Calculated properties

| formula | system | functional | remark | binding energy of the complex for S_O[−] + W_Hf[3−] -> (S_O–W_Hf)[4−] (positive if bound) [eV] |
|---|---|---|---|---|
| baddeleyite-type hafnia | S_O–W_Hf center | PBE0 | some electrons of S_O–W_Hf(-4) may be the host's own; some electrons of W_Hf(-3) may be the host's own; a level of S_O–W_Hf may be missing | 1.48 |